Computed values

polar Pca2₁ phase of Hf0.5Zr0.5O2 with 12.5 cat.% La and 12.5 cat.% Nb, zero external stress, single Hf12Zr12La4Nb4O64 SQS cell, concerted ferroelectric switching by O migration across the cation layers via Pbcm by r²SCAN+rVV10 → transition-state volume per cation 34.21 Å^3, theoretical bandgap (at the transition state) 3.34 eV
gaseous MoCl2Br⁺, triplet, cation of: bromodichloromolybdenum by ωB97X-D3(BJ) → ZPVE 0.095 eV
amorphous SiO2 with 4.1 OH/nm², HfI4 adsorbed on a full inhibitor layer of acetic acid (bound by AcOH + OH* → C2H3O2* + H2O; 3.4 per nm²), lateral cell area: 1.45 nm² by optB88-vdW//r²SCAN+rVV10 (remark: not checked against measurements; one patch of a glass that a learned potential made; the slab has a lower form) → molecular ΔE_ads (negative for binding) -1.50 eV
amorphous TiO2 with 4.1 OH/nm², reaction [C4H9S]* + TiCl4 → Cl* + [C4H9S]TiCl3 at a full inhibitor layer of butanethiol (bound by BuSH + OH* → C4H9S* + H2O; 2.7 per nm²), less one molecule per cell,, at a gas pressure of 10 Pa, in a 1.46 nm² simulation cell by transition-state theory on HSE06-D3(BJ)//r²SCAN+rVV10 (remark: not checked against measurements; in the adsorbed product the ligand only bridges to the surface; no saddle was found; one patch of a glass that a learned potential made; the products lie above the transition state; with estimated vibrations) → log₁₀ of the net reaction rate per surface site (s⁻¹) at 150 °C, side reactions ignored -5.1, log₁₀ of the net reaction rate per surface site (s⁻¹) at 250 °C, side reactions ignored -0.8, log₁₀ of the net reaction rate per surface site (s⁻¹) at 350 °C, side reactions ignored 2.4
molybdenite (MoS2) in P63/mmc, #194, defect pair of an oxygen dopant on a sulfur site and an oxygen dopant on a sulfur site, 2H structure, lattice parameters fixed at measured values, net charge 0 by r2SCAN (remark: such values missed their lab check, which had only other elements) → initial-state Mo 3d core-level shift (CLS) in binding energy vs. pristine bulk, mean over 3 atoms 1.7 Å from the defect centre 0.47 eV, initial-state S 2p core-level shift (CLS) in binding energy vs. pristine bulk, mean over 11 atoms 3.5 Å from the defect centre 0.02 eV, initial-state ΔBE(Mo 3d) vs. defect-free crystal (single atom at r = 3.6 Å from defect center) 0.04 eV, initial-state S 2p core-level shift (CLS) in binding energy vs. pristine bulk, mean over 4 atoms 5.7 Å from the defect centre 0.05 eV
the aqueous cleavage of the Si-Si bond of Si(SiH3)2(OH)-SiH3 (a cluster model of silicon) by OH⁻, 1 further explicit water, etchant at 1 mol/L, associative path by ωB97M-V/SMD//B3LYP-D4 (remark: this method missed its lab check; the change with temperature is unreliable; with so few waters the separated reactants lie too high, so the etchant seems too reactive) → activation free energy at 80 °C (largest rise from the reactants or any earlier minimum) 57.4 kJ/mol, common logarithm of the transition-state theory (TST) rate per bond per second in 1 molar etchant at 80 °C 4.4
amorphous InGaZnO_x (In/Ga/Zn molar ratio 1/3/6), Ga atom (bonded to 4 O; 2.56 Å from the defect) at interstitial H (charge -1; as a hydroxyl; nearest metals Zn at 2.4 Å, Zn at 2.5 Å, Zn at 2.6 Å, Ga at 2.6 Å and Zn at 3.0 Å) by HSE06 on r²SCAN geometries (remark: such values missed their lab check; a learned potential made the glass; metals trap two of the electrons, and in HSE06 such forms are almost never as stable as charge +1; includes a lasting rearrangement of the glass) → ⁷¹Ga quadrupolar coupling constant C_Q 16.7 MHz
sinoite (Si2ON2), gold at an interstitial site by G0W0 from r²SCAN + r²SCAN relaxation energies (remark: a lower state may be missing; spin-orbit coupling matters here, and is left out; less sure for a partly filled d or f shell; a charge may not be stable; the carriers may be the host's own; an unsure finite-size correction; the host's gap may be too narrow; not converged with the cell's size; not checked against measurements) → trap level Et − Ev (+/2+) 0.04 eV
ruthenium interstitial in amorphous HfAl2O5, total cell charge +4, mean over cells of the lowest-energy site by r2SCAN (remark: a learned potential made the glass) → Bader charge of Ru 1.73 e, total magnetic moment 2 μ_B
single Mo_ad on clean W2N(001) (β-Mo2N type, tetragonal) by rev-vdW-DF2 (remark: the same calculation in r2SCAN+rVV10 missed its lab check on metal adatoms; the adatom is metastable, as it's lower once it enters or rearranges the surface; the surface is metastable, as it has a lower form) → adsorption energy relative to the free atom (negative = bound) -4.952 eV
F-terminated β-Ga2O3(010) (11.6 F/nm²), ligand transfer F* + AlCl(CH3)2 → CH3* + AlFCl(CH3), which hands CH3 to a top Ga atom (originally bonded to 3 F and 2 O), lateral cell area of 1.37 nm² by r²SCAN+rVV10 (remark: this method missed its lab check on barriers; a higher saddle may lie on the way; the saddle covers only a later part of the step; the saddle covers only part of the step; the saddle may be that of another motion; the surface is metastable, as it has a lower form) → reverse barrier from the adsorbed products 0.24 eV
gaseous Cu(allyl)2, name: bis(allyl)copper by ωB97X-D3(BJ) → Cu Hirshfeld charge 0.46 e, Hirshfeld charge on each allyl ligand -0.23 e, Hirshfeld spin population on the Cu atom 0.24, lowest Hirshfeld spin population on one allyl ligand 0.37, highest Hirshfeld spin population on one allyl ligand 0.39
C2H6 adsorbate on a bare m-HfO2(-111) slab, not dissociated, surface concentration 0.76E14 cm-2 by r²SCAN+rVV10 → adsorbate charge state from Bader charge analysis (net charge, electron gain negative) 0.01 e, adsorption-induced vacuum level shift -0.27 eV
gas-phase reaction Ti(tBu)(NMe2)3 → TiH(NMe2)3 + Me2C=CH2 by ωB97M-V//PBE0-D3(BJ) (remark: not checked against measurements) → one-step enthalpy of the transition state relative to the reactants at 298 K 153.5 kJ/mol, Gibbs free energy of activation at 298 K and 1 bar (one step) 155 kJ/mol, Gibbs free energy of activation at 500 K and 1 bar (one step) 156 kJ/mol, Gibbs free energy of activation at 700 K and 1 bar (one step) 157 kJ/mol
titanium at the coincidence-site-lattice interface between copper (111) and titanium-terminated TiN(111), areal solute density 1/0.66 nm⁻², commensurate 4:3 surface cells, θ = 30°, ε(TiN) = -2.4%, -2.4% by PBEsol (remark: the same calculation in r2SCAN missed its lab check; an idealized interface, with no sites tried inside the TiN; the conductor would break within itself first) → change in ideal work of separation per segregant atom, Rice-Wang thermodynamic model, segregant on the Cu fracture surface (negative if embrittling) 0.11 eV
Cu3Au-type Cu3Pd by RPBE + Boltzmann transport with electron-phonon scattering (remark: the same calculation in r2SCAN missed its lab check on Hall coefficients for a constant mean free path) → ordinary Hall coefficient for ωcτ ≪ 1 at 295 K (RH < 0 for electrons) -0.822 ×10⁻¹⁰ m³/C, lattice-scattering-limited Hall mobility at 295 K 25 cm²/Vs